{"compound": "CrP2Se6", "space_group": "#146", "method": "r²SCAN+rVV10", "cell volume per atom [Å³ per atom]": 24.3}
{"compound": "Gd3Al", "space_group": "#99", "method": "DFT-PBEsol", "remark": "not the ground state", "calculated band gap [eV]": 0.00}
{"compound": "Rb2PdS2", "space_group": "#36", "method": "DFT-PBEsol", "electron effective mass [m_e]": 0.75}
{"compound": "YPo", "space_group": "R-3m", "method": "optB86b-vdW+U+SOC", "DOS within ~0.4 eV of EF [states/eV per atom]": 0.678}
{"compound": "ZrCuGe", "space_group": "#129", "method": "MS2", "formation energy [eV per atom]": -0.69}
{"compound": "Ba2ZnO3", "space_group": "#71", "system": "+2% [100] uniaxial strain", "method": "MGGAC", "electron effective mass [m_e]": 0.63}
{"compound": "InGaMgO4", "space_group": "R3m", "system": "+0.8% biaxial strain in the (0001) plane", "method": "PET-OMAD-S+D3(BJ) (machine-learned potential)", "cell volume per atom [Å³ per atom]": 11.6}
{"compound": "Ba2Al2O5", "space_group": "#123", "method": "WC", "calculated band gap [eV]": 1.03}
{"compound": "KNa2YCl6", "space_group": "#146", "system": "ε_biax = +1.5% in the (0001) plane", "method": "DFT-HSE06", "perpendicular strain ε⊥ along the (0001) normal [%]": -1.366}
{"compound": "ScAgAlSn", "space_group": "#47", "method": "DFT (LDA)", "cell volume per atom [Å³ per atom]": 18.3}
{"compound": "Ge6SSe4Te", "space_group": "Cm", "method": "GLLB-SC", "reciprocal of the direction-averaged inverse hole effective mass [m_e]": 0.202}
{"compound": "SnMn2SeS2", "space_group": "#12", "method": "PET-OMat-S (machine-learned potential)", "remark": "not the ground state", "modulus of rigidity (Hill average) [GPa]": 24.16, "Young's modulus (Voigt–Reuss–Hill average) [GPa]": 57.28, "Poisson's ratio νH in the Hill approximation": 0.185, "speed of sound (longitudinal, polycrystalline) [km/s]": 3.442, "transverse elastic wave velocity in the polycrystal [km/s]": 2.139, "θD from elastic constants [K]": 260.9}
{"compound": "NiAl5", "space_group": "P-3m1", "method": "DFT (LDA)", "DOS within ~0.2 eV of EF [states/eV per atom]": 0.395}
{"compound": "Rb2NaCrI6", "space_group": "P-3m1", "method": "SevenNet-l3i5 (machine-learned potential)", "cell volume per atom [Å³ per atom]": 45.4}
{"compound": "NbPtS2Se2", "space_group": "#6", "system": "under 2 GPa pressure", "method": "DFT (LDA)", "DOS within ~0.2 eV of EF [states/eV per atom]": 0.501}
{"compound": "Fe8Al", "space_group": "#139", "method": "PET-OMat-S (machine-learned potential)", "bulk modulus B0 [GPa]": 136}